Crystal; Symmetry; Functional; ρ [g cm⁻³]; Nearest-neighbor distance averaged over all atoms [Å]; Lattice constant a [Å]; Length of lattice vector c [Å]; Average distance from the Ag site to its 4 nearest neighbors [Å]
Ag₂RbCsS₂; P4mm, no. 99; DFT-HSE06; 5.027; 2.944; 4.509; 8.096; 2.723